rSCAN run on B2 cobalt monosilicide, biaxial ε∥ = -0.75%, (001) plane (remark: doubtful: the average over energy may be far from the value at the Fermi level itself, and can even change the other way) finished: density of states N(E) averaged over approximately EF ± 0.2 eV = 0.490 states/eV per atom, average Fermi velocity = 2.942 10⁵ m/s, spin polarization around the Fermi energy = -61.68 %
optB86b-vdW run on Sn5Si2C (P3m1), P = 2 GPa finished: density of states N(E) averaged over approximately EF ± 0.2 eV = 0.270 states/eV per atom